{"compound": "a free-standing (112) film of 8 cation layers cut from tetragonal (P42/nmc) HfO2", "system": "indexed on a 3.6 × 3.6 × 5.2 Å cell, with 3 NH3 taken up on each face per 36 Å² cell", "method": "r2SCAN on r2SCAN+rVV10 geometries", "remark": "not checked against measurements; the film left that phase as it relaxed, and what it became depends on the search; some molecules are loosely bound and turn easily; sensitive to the arrangement of H", "magnitude of the vacuum-level offset between the two faces [eV]": 0.00}
{"compound": "t-Hf₀.₅Zr₀.₅O₂ (001) slab in vacuum (P42/nmc, 6 cation layers)", "system": "indexed on a 3.6 × 3.6 × 5.2 Å cell, Hf and Zr in alternate planes, with 4 H2O taken up on each face per 26 Å² cell", "method": "r2SCAN on r2SCAN+rVV10 geometries", "remark": "not checked against measurements; the film left that phase as it relaxed, and what it became depends on the search; some molecules are loosely bound and turn easily; sensitive to the arrangement of H", "magnitude of the vacuum-level offset between the two faces [eV]": 0.00}
{"compound": "t-ZrO₂ (001) slab in vacuum (P42/nmc, 6 cation layers)", "system": "indexed on a 3.6 × 3.6 × 5.2 Å cell, with 2 NH3 taken up on each face per 26 Å² cell", "method": "HSE06 on r2SCAN+rVV10 geometries", "remark": "not checked against measurements; it may have no barrier to the lower form; sensitive to the arrangement of H; only metastable", "magnitude of the vacuum-level offset between the two faces [eV]": 0.00, "change in ionization potential relative to the bare film (from the bulk VBM, averaged over both surfaces) [eV]": -3.70}